Simulation summary

cubic AlGaAs2 (F-43m) | LDA (remark: doubtful: it includes the strain energy of another functional's geometry) | total energy with respect to the P-4m2-ordered phase -1.219 meV atom⁻¹
tetragonal Hf3ZrO8 (I-42m) | SevenNet-l3i5 (machine-learned potential) | total energy with respect to the P-4m2-ordered phase -1.063 meV atom⁻¹
InGaSb2 (F-43m) | r2SCAN0 (remark: doubtful: it includes the strain energy of another functional's geometry) | total energy with respect to the P-4m2-ordered phase 9.896 meV atom⁻¹
orthorhombic Ga2PAs (Ima2) | SevenNet-0 (machine-learned potential) | total energy with respect to the P-4m2-ordered phase 2.086 meV atom⁻¹
MgZnO2 (R3m) | rigid-ion Morse (force field) | total energy with respect to the P-4m2-ordered phase 0.790 meV atom⁻¹
tetragonal TiSi3O8 (I-42d), I-4 order | HSE06 (remark: doubtful: it includes the strain energy of another functional's geometry) | total energy with respect to the P-4m2-ordered phase -13.58 meV atom⁻¹
CuPt-ordered In2SbAs | PBE (remark: doubtful: it includes the strain energy of another functional's geometry) | total energy with respect to the P-4m2-ordered phase 3.058 meV atom⁻¹
cubic GaAlN2 (F-43m) | PBE | total energy with respect to the P-4m2-ordered phase 3.984 meV atom⁻¹